DFT results

HfZrO4 (Pc), C on O's site next to Si on Hf's site, polar orthorhombic phase, Hf and Zr in alternate (001) planes, charge -1, spin 1/2, on the O site with 2 Hf and 2 Zr at a mean 2.19 Å, about C1 symmetry, nucleus: Si with 3 O at 1.67 to 1.74 Å and 1 C at 1.87 Å, part of the defect, 1.87 Å from the atom with the most spin | HSE06 (remark: this charge is never the stable one; the isotropic part lacks core polarization) | principal ²⁹Si hyperfine value (smallest in size) 42.0 MHz | principal ²⁹Si hyperfine value (middle in size) 43.9 MHz | principal ²⁹Si hyperfine value (largest in size) 46.0 MHz
the product complex of the gas-phase ligand exchange Hf(CH3)3F + Al(CH3)3 → Hf(CH3)4 + Al(CH3)2F, singlet | PW6B95-D3(BJ)//ωB97X-D3(BJ) (remark: not checked against measurements) | enthalpy at 298 K relative to the separated reactants -78.2 kJ/mol
B-Nb2O5, Be at the Nb position (Be_Nb) | r²SCAN (remark: this charge state isn't settled) | distance from the Be atom to its nearest neighbour, O (charge 0) 1.59 Å | displacement of the Be atom from the lattice site (charge 0) 0.90 Å | distance from the Be atom to its nearest neighbour, O (charge -3) 1.53 Å | displacement of the Be atom from the lattice site (charge -3) 0.91 Å
initially clean buckled-dimer Si(100)-p(2×2) with 13.5 F atoms added per nm², one impact of a neutral 75 eV Ar atom, perpendicular incidence, impact site 0.1 Å from the centre of the largest hollow among the top atoms, path missing F (0.5 Å below the top) by 1.44 Å and Si (3.5 Å below the top) by 0.89 Å, slab temperature 0 K, depth origin at the host's highest atom, increasing downward | r²SCAN molecular dynamics (remark: one trajectory, not a mean) | distance from the projectile to its nearest atom (at 511.3 fs) 2.99 Å
H3PO4-aided aqueous reaction of water with the SiO2 model cluster Si(OSiH3)F2-OSiH3 that breaks the Si–O bond, 3 additional explicit water molecules, 1 M etchant, associative mechanism | ωB97M-V/SMD//B3LYP-D4 (remark: this method missed its lab check) | Gibbs energy of the third transition state relative to the separated reactants (H transfer, 25 °C) 45.9 kJ/mol | Gibbs energy of the third intermediate relative to the separated reactants (adduct, 25 °C) 43.2 kJ/mol
pristine copper (100) surface, one impact of a neutral 25 eV Ar atom, incidence: normal, aim offset: 0.1 Å from the highest Cu, impact parameters: 0.10 Å (Cu, top) and 1.69 Å (Cu, 1.8 Å below top), slab: 0 K | r²SCAN+rVV10 on r²SCAN geometries (remark: not checked against measurements; one trajectory, not a mean; too near zero to tell its sign) | lasting energy change (of the relaxed slab and whatever left it, at rest, over the untouched slab and the free projectile) 0.08 eV
B20 CoSi(001)/TiN(111) CSL heterointerface (N-terminated TiN) with interstitial F, most stable interstitial site that displaces no host atom, one solute atom per 1.15 nm², matched at 6:15 surface cells, rotated by 0°, TiN strained by 1.5% and -2.4% | r²SCAN (remark: not checked against measurements; an idealized interface, with no sites tried inside the TiN; r2SCAN probably overstates its magnetism; may not be fully relaxed; the host has moments that may be an artifact; the interface was relaxed in a higher electronic state) | segregation energy from an interstitial site in bulk CoSi (negative if bound) -4.14 eV
zinc-blende GeSi (F-43m), Au on Si's site, ordered model, charge +1, no free-carrier scattering, 1e20 defects/cm³ | HSE06 (partly with r²SCAN force constants) + T-matrix and Boltzmann transport (remark: the same calculation in r2SCAN missed its lab check on dopants that give free carriers; rough, as its electronic state depends on the k-points; the real, disordered material conducts heat much less well; rough, as an atom is too loosely held to be harmonic; the force constants are rough) | mean phonon-defect scattering rate from the mass change alone (0.5 THz) 0.055 ns⁻¹ | mean phonon-defect scattering rate from the mass change alone (1 THz) 1.2 ns⁻¹ | mean phonon-defect scattering rate from the mass change alone (1.5 THz) 13 ns⁻¹ | mean phonon-defect scattering rate from the mass change alone (2 THz) 180 ns⁻¹ | mean phonon-defect scattering rate from the mass change alone (3 THz) 55 ns⁻¹ | mean phonon-defect scattering rate from the mass change alone (4 THz) 38 ns⁻¹
SnF4(001), reaction Sn(HCOO)2* + F* + HCOOH(g) → Sn(HCOO)3* + HF(g) at a top Sn atom (originally bonded to 6 F), surface unit cell of 1.65 nm² | RPBE//r²SCAN+rVV10 (remark: not checked against measurements) | reaction energy of the ligand's uptake 0.57 eV
Ni2Al3 (No. 164), Sc at the Al position (Sc_Al), lowest of the nonequivalent sites, elemental-reference or zero-vacancy-energy bounds for the rich limits, equilibrium with other compounds disregarded | optB86b-vdW on r²SCAN geometries (remark: not checked against measurements) | solution energy (Ni-rich, Sc from bulk Sc) -0.41 eV | solution energy (Al-rich, Sc from bulk Sc) 0.62 eV
HCO adsorbed on the (211) face of iridium after preadsorption of 1.6 C5H4CH3 groups per nm², 1.82 nm² surface supercell | r²SCAN+rVV10//rev-vdW-DF2 (remark: the same calculation in rev-vdW-DF2 missed its lab check on clean surfaces) | formation energy (against CH4(g), H2O(g) and H2(g)) 0.71 eV
the aqueous cleavage of the Si-H bond of Si(OSiH3)(SiH3)2-H (a cluster model of silicon's native oxide) by acid hydrolysis with H3O⁺, 3 further explicit waters, etchant at 1 mol/L, direct path with no adduct | PBE0-D3(BJ)/SMD//B3LYP-D4 (remark: this method missed its lab check; a structure keeps a stray imaginary mode; probably too high, as the hydronium must stay beside the bond) | Gibbs energy of the transition state relative to the separated reactants (Si-O forms, Si-H breaks and 3 H transfers, 25 °C) 120.7 kJ/mol